When AlGa₃P₂SbAs [No. 1] is calculated with M11, the calculated band gap is 5.06 eV.

We ran GW (G₀W₀@r2SCAN) on AgSrTeF [No. 129] and found that its calculated band gap is 2.45 eV.